Task: estimate the HSEsol result for Li_i-Ca_Ga in β-gallium oxide (in its lowest form at each charge) (remark: not checked against measurements).
Answer: trace of the relaxation volume tensor for q = +1, EF at the VBM 16.4 Å3 and Ω_rel for q = +1 with EF at the conduction-band minimum 23.5 Å3

Task: estimate the DD-r2SCAN result for Si_La-N_O in A-lanthanum oxide (in its lowest form at each charge) (remark: not checked against measurements).
Answer: trace of the relaxation volume tensor for q = -2, EF at the VBM 6.9 Å3, Ω_rel for q = -2 with EF at the conduction-band minimum 6.0 Å3, change in formation energy per unit tensile biaxial strain in the (001) plane for charge state -2 with the Fermi level at the valence band maximum -59 meV/%, strain derivative of the defect formation energy for uniaxial stress along [100] (tensile strain positive), charge state -2, EF at the VBM, minimum over defect orientations -24 meV/% and strain coefficient of the formation energy (tension positive) for uniaxial loading along [100] with free lateral relaxation, most positive over orientations, charge -2, Fermi level at EV -2 meV/%

Q: What does hybrid DFT (HSE06) give for F_O-Ca_Hf in monoclinic hafnium oxide (in its lowest form at each charge) (remark: not checked against measurements)?
A: The trace of the relaxation volume tensor for q = -1, EF at the VBM is 7.6 Å3, the Ω_rel for q = -1 with EF at the conduction-band minimum is 7.5 Å3, the change in formation energy per unit tensile biaxial strain in the (001) plane for charge state -1 with the Fermi level at the valence band maximum is -152 meV/% and the ∂E_form/∂ε for [100] uniaxial loading with free lateral relaxation, tensile strain positive, charge -1, Fermi energy at the VBM is -90 meV/%.

Q: What does hybrid DFT (HSE06) give for Y_Al-Cl_O in α-alumina (in its lowest form at each charge) (remark: not checked against measurements)?
A: The trace of the relaxation volume tensor for q = +2, EF at the VBM is 24.7 Å3 and the Ω_rel for q = +2 with EF at the conduction-band minimum is 41.1 Å3.

Q: What does DD-r2SCAN give for Sc on Mg's site next to a vacancy of O in MgO in Fm-3m (in its lowest form at each charge) (remark: not checked against measurements)?
A: The trace of the relaxation volume tensor for q = +1, EF at the VBM is 6.3 Å3, the Ω_rel for q = +1 with EF at the conduction-band minimum is 16.6 Å3, the biaxial strain coefficient of the defect formation energy ((001) plane, tensile positive), lowest value over all orientations, charge state +1, Fermi energy at the valence-band edge is -102 meV/%, the (dE_f/dε_∥)_max over orientations, (001) biaxial strain, tension positive, q = +1, EF = E_VBM is -94 meV/%, the strain derivative of the defect formation energy for uniaxial stress along [110] (tensile strain positive), charge state +1, EF at the VBM, minimum over defect orientations is -48 meV/% and the strain coefficient of the formation energy (tension positive) for uniaxial loading along [110] with free lateral relaxation, most positive over orientations, charge +1, Fermi level at EV is -44 meV/%.

Q: What does DFT (r2SCAN) give for interstitial N next to a vacancy of Al in PtAl2 in Fm-3m (remark: only metastable, as the same atoms are lower as a pair)?
A: The relaxation volume in a 192-site supercell is 4.8 Å3, the nearest defect atom–Al distance is 1.88 Å, the N–vacancy-centre distance is 2.45 Å and the Bader charge of the N defect atom is -2.05 e.

Q: What does DFT (r2SCAN) give for Zr_Al-Mg_Al in aluminum nitride (in its lowest form at each charge) (remark: not checked against measurements)?
A: The V_rel (q = 0) is 12.8 Å3, the slope of the defect formation energy versus biaxial strain in the (001) plane (tensile positive) for charge state 0 is -350 meV/%, the minimum ∂E_form/∂ε over orientations, uniaxial tension along [100] with lateral relaxation, charge state 0 is -134 meV/% and the strain derivative of the defect formation energy for uniaxial stress along [100] (tensile strain positive), charge state 0, maximum over defect orientations is -120 meV/%.

Task: estimate the DFT (r2SCAN) result for Ar_i in Ni2Al3 in P-3m1 (most stable site, Ar next to 4 Al and 1 Ni, host Al/Ni displaced off the lattice sites) (remark: rough, from a coarse k-mesh).
Answer: relaxation volume 19.6 Å3

Task: estimate the hybrid DFT (HSE06) result for N on O's site next to Ti on Hf's site in HfZrO4 in Pc (an ordered alloy, in its lowest form at each charge) (remark: not checked against measurements).
Answer: trace of the relaxation volume tensor for q = +3, EF at the VBM 1.5 Å3, Ω_rel for q = +3 with EF at the conduction-band minimum 6.7 Å3, change in formation energy per unit tensile biaxial strain in the (001) plane for charge state +3 with the Fermi level at the valence band maximum -18 meV/% and ∂E_form/∂ε for [100] uniaxial loading with free lateral relaxation, tensile strain positive, charge +3, Fermi energy at the VBM -26 meV/%

Q: What does hybrid DFT (HSE06) give for Ga_Si-Cl_C in 4H-silicon carbide (in its lowest form at each charge) (remark: not checked against measurements)?
A: The V_rel (q = 0) is 15.5 Å3, the slope of the defect formation energy versus biaxial strain in the (001) plane (tensile positive) for charge state 0 is -469 meV/%, the minimum ∂E_form/∂ε over orientations, uniaxial tension along [100] with lateral relaxation, charge state 0 is -201 meV/% and the strain derivative of the defect formation energy for uniaxial stress along [100] (tensile strain positive), charge state 0, maximum over defect orientations is -154 meV/%.

Q: What does DFT (r2SCAN) give for interstitial B (B_i) diffusion in Ru2Al3 in I4/mmm (at the highest saddle for diffusion in three dimensions, B next to 2 Ru and 2 Al) (remark: rough, from a coarse k-mesh)?
A: The relaxation volume is 13.3 Å3.

Q: What does DFT (r2SCAN) give for Ru_i in anatase titanium dioxide in I41/amd (in the lowest form on its migration path) (remark: a rival form or path lies close; not checked against measurements)?
A: The trace of the relaxation volume tensor for q = +4, EF at the VBM is 17.2 Å3 and the Ω_rel for q = +4 with EF at the conduction-band minimum is 15.0 Å3.